Calculated properties

Task: estimate the DFT (r2SCAN) result for Ir3Ge (space group I4/mcm).
Answer: net magnetic moment 0.00 μB/atom

Q: What does r2SCAN+U give for BaCu30O16 (space group C222, no. 21)?
A: The net magnetic moment is 0.00 μB/atom.